DFT results

[rev-vdW-DF2//r2SCAN+rVV10] β-Si3N4(0001) with 6.0 NH2 and 6.0 NH per nm², after replacing 2.0 NH2 per nm² by Br, reaction NH2(surface) + 1/2 Br2(g) → Br(surface) + 1/2 N2(g) + H2(g), 1.50 nm² cell (remark: not checked against measurements): mean reaction energy (from zero up to this coverage) = -0.01 eV
[scalar-relativistic MP2] an isolated pair of neutral F atoms, lowest electronic state found, classical scattering by the repulsive part of the potential, by centre-of-mass energy (remark: not checked against measurements): momentum-transfer cross section (at 100 eV) = 1.41 Å²
[r2SCAN + T-matrix and Boltzmann transport] GaInZnO4 (R3m), Be_Zn center, ordered model, neutral, 1e20 defects/cm³ (remark: this method missed its lab check; the real, disordered material conducts heat much less well): mean phonon-defect scattering rate from the force-constant change alone (0.5 THz) = 0.015 ns⁻¹, mean phonon-defect scattering rate from the force-constant change alone (1 THz) = 0.16 ns⁻¹, mean phonon-defect scattering rate from the force-constant change alone (1.5 THz) = 0.81 ns⁻¹, mean phonon-defect scattering rate from the force-constant change alone (2 THz) = 1.9 ns⁻¹, mean phonon-defect scattering rate from the force-constant change alone (3 THz) = 35 ns⁻¹, mean phonon-defect scattering rate from the force-constant change alone (4 THz) = 39 ns⁻¹
[r2SCAN+rVV10//rev-vdW-DF2] CHNH2* → CHNH* + H* on Al/Ir-terminated IrAl(110) (remark: not checked against measurements): reaction energy (each species adsorbed separately) = -0.34 eV
[HSE06] rutile SnO2, (N_O + H_i) complex, charge +1, spin 1/2, about Cs symmetry, nucleus: Sn with 5 O at 2.02 to 2.24 Å and 1 N at 2.10 Å, 2.1 Å from the atom with the most spin, mean of 2 alike (remark: a lower, rearranged state exists; the isotropic part lacks core polarization): principal ¹¹⁹Sn hyperfine value (smallest in size) = 397 MHz, principal ¹¹⁹Sn hyperfine value (middle in size) = 397 MHz, principal ¹¹⁹Sn hyperfine value (largest in size) = 427 MHz
[RPBE//rev-vdW-DF2] SiHCH3* dissociation to CH3* and SiH* on the silicon-terminated (021) surface of C49-phase TiSi2 (a < c < b setting) (remark: not checked against measurements): reaction energy (each species adsorbed separately) = -0.31 eV
[r2SCAN on PBEsol geometries] amorphous Al2Sc (a-Al2Sc), melt-quenched (remark: a learned potential made the glass): density of states at the Fermi level = 0.59 states/(eV atom), energy above the Fd-3m crystal = 0.240 eV/atom
[r2SCAN+rVV10//rev-vdW-DF2] decomposition of surface-bound Ru(C2H5)Cl3 to surface-bound RuCl3 and C2H5 on aluminum-terminated RuAl(100) (remark: this method puts whole depositions too far uphill; a bond is so stretched that an adsorbate may be little more than its pieces): reaction energy (each species adsorbed separately) = 0.76 eV
[r2SCAN] an extra Ga atom in amorphous Si4O5N2, charge +1, mean over cells' lowest sites (remark: this method missed its lab check; a learned potential made the glass): distance from Ga to its nearest atom = 1.92 Å
[BEEF-vdW on rescaled rev-vdW-DF2 geometries] substitutional Ag at a lattice site 2.3 Å below the stepped Ru(10-15) surface (remark: the same calculation in rev-vdW-DF2 missed its lab check on pure metals): substitution energy (Ag taken from solid Ag, Ru returned to solid Ru) = 1.92 eV, segregation energy (from the like site 3.9 Å deep, negative if this site is favored) = 0.14 eV
[r2SCAN] Si-site S at the symmetric tilt grain boundary with (112) boundary plane and [1-10] tilt axis in C11b MoSi2, one solute atom per 0.82 nm² (remark: not checked against measurements): Rice-Wang change in the work of separation per solute atom (negative if embrittling) (solute at its most stable site on either fracture surface) = -2.02 eV, change in the work of separation per area (solute at its most stable site on either fracture surface) = -0.40 J/m², free-surface segregation energy from a substitutional site in bulk MoSi2 (negative if bound) (solute at its most stable site on either fracture surface) = -3.12 eV
[rev-vdW-DF2] CoSi(100) slab with one Ga atom substituted at the Si site 0.6 Å below its Co/Si-terminated surface (remark: this method missed its lab check on pure metals): segregation energy (from the like site 4.4 Å deep, negative if this site is favored) = -0.26 eV